DFT results

| crystal | symmetry | method | net magnetization [μB per atom] |
|---|---|---|---|
| PbThF6 | P-6m2 | DFT-PBE | 0.00 |
| Ta2CN2 | R-3m | r²SCAN+rVV10 | 0.00 |
| Li14Si5 | R-3m | DFT-PBE | 0.00 |
| PbBiO2I | I4mm | DFT-HSE06 | 0.00 |